First-principles data

compound; space group; functional; Herzfeld–Berger span Ω of the ¹⁹F CSA tensor [ppm]
orthorhombic Ba2PdF6; Cmce; an NMR calculation (GIPAW in r2SCAN-L); 517